* PdNiSi₂ (Pmn2₁): DFT (PBE) V/N 14 Å³/atom
* Au5CuSn6 (P-3m1): DFT (PBEsol) E_form -0.2 eV per atom
* Ga2AlP2As (P3m1), -3.6% biaxial strain in the (0001) plane, other dimensions held: DFT (PBEsol) CBM effective mass 0.34 mₑ
* InAlO₃ (R3m), uniaxial strain ∥ [0001]: +0.8%: DFT (PBE) strain averaged over the two transverse directions -0.222 %
* BiAs (R3m): DFT (r2SCAN) V/N 29 Å³/atom
* Hg₆ZnS₇ (I-4m2), pressure: 0.5 GPa: PET-MAD-S 1.6 (machine-learned potential) V/N 25 Å³/atom
* vaterite CaCO₃ (Ama2 model), pressure: 10 GPa: GW (G0W0@PBE) calculated min. direct gap 8.194 eV
* ZrSiO₄ (F-43m): DFT (PBE) max. Γ phonon freq. (computed cell) 1098 cm^-1
* CdZnGe₂O₆ (R3): DFT (r2SCAN) CBM effective mass 0.24 mₑ
* InGaAl2N4 (P-42m): r2SCAN+D3(BJ) V/N 12 Å³/atom
* AuZnP3 (C2/m), +3% uniaxial strain along [100]: DFT (PBEsol) mean density of states in a window of roughly ±0.2 eV centred on E_F 0.233 states/eV per atom, energy relative to the unstrained structure 3.982 meV per atom, σ (uniaxial, tension positive) 2.501 GPa
* Ta₄Co₇Cu (C2/m), biaxial ε_∥ = -0.5%, (100) plane: DFT (PBEsol) V/N 12 Å³/atom
* NiCu₇ (C2/m), biaxial ε_∥ = +2.4%, (001) plane: DFT (PBEsol) V/N 12 Å³/atom
* AuCuIn₄ (I422): MACE-MPA-0 (machine-learned potential) softest optical mode frequency at q = 0 (negative if unstable) 43.25 cm^-1
* Cd4STe2Se (Pmm2): hybrid DFT (HSE06) calculated min. direct gap 1.035 eV
* Zr₂CoAg (Amm2), biaxial ε_∥ = -0.5%, (010) plane: DFT (PBE) longest Ag bond length in the first coordination shell 3.349 Å, perpendicular strain ε_⊥ along the (010) normal 0.685 %
* cubic perovskite BaZrO₃, +2.25% strain along the [001] axis, no transverse cell relaxation: DFT (r2SCAN) average nearest-neighbor distance ⟨d_NN⟩ 2.287 Å, smallest first-neighbour distance of zirconium 2.103 Å, longest Zr bond length in the first coordination shell 2.150 Å
* orthorhombic ZnGeN₂ (Pna2₁), uniaxial strain ∥ [010]: +1.5%: DFT (PBE) CBM effective mass 0.17 mₑ
* Sn₅Ge₃ (P-43m): DFT (r2SCAN) mean density of states in a window of roughly ±0.2 eV centred on E_F 0.028 states/eV per atom, Hill-averaged shear modulus G_H 31.74 GPa, Young's modulus (Voigt–Reuss–Hill average) 78.78 GPa, elastic tensor component C11 81.32 GPa, elastic tensor component C12 35.46 GPa, elastic tensor component C44 39.45 GPa
* cubic perovskite SrTaO₃ (Pm-3m): MACE-MPA-0 (machine-learned potential) bulk modulus 183 GPa
* Hf₂CoCu (P4/mmm), at the lattice parameters of Ti₂CoCu: DFT (r2SCAN) total magnetic moment per atom 0.1 Bohr magnetons per atom
* TaWRu₃Co₃ (P4mm), biaxial ε_∥ = -0.75%, (001) plane: DFT (r2SCAN) V/N 13 Å³/atom
* VCoNiSi₆ (I4mm): SevenNet-l3i5 (machine-learned potential) (remark: without LO-TO splitting) top zone-centre optical mode 436 cm^-1
* Al₂PSb (R3m): DFT (PBE) (remark: without LO-TO splitting) top zone-centre optical mode 404 cm^-1
* HfZr₂VN₄ (P4mm), biaxial ε_∥ = +1%, (001) plane: MACE-MPA-0 (machine-learned potential) V/N 12 Å³/atom
* rock salt SrTe, +2.4% strain along the [001] axis, no transverse cell relaxation: rSCAN energy relative to the unstrained structure 4.723 meV per atom, σ (uniaxial, tension positive) 1.691 GPa
* K₂Pb₂Si₂O₇ (P-3): SevenNet-0 (machine-learned potential) E_form -2.2 eV per atom
* SnSi₉ (Cm): DFT (PBE) E_form 0.1 eV per atom
* GaB₂N₂P (P3m1): DFT (PBE) calculated band gap 0.6 eV
* In₃GaTe₄ (P3m1), -3% biaxial strain parallel to (0001), zero out-of-plane strain: r2SCAN+D3(BJ) CBM effective mass 0.34 mₑ
* HfTi₄N₅ (I4/m), -2.4% strain along the [100] axis, no transverse cell relaxation: PET-OMat-S (machine-learned potential) energy relative to the unstrained structure 9.612 meV per atom, σ (uniaxial, tension positive) -13.31 GPa
* dolomite-type MgCdC2O6 (R-3), +5.4% shear strain between [1-100] and [0001]: DFT (PBE) ε(0) 9